First-principles data

Calculations on 193Ir Mössbauer spectroscopy of Ir₂Fe (Cmcm) with r²SCAN yield a mean isomer shift against Ir metal of 0.43 mm/s.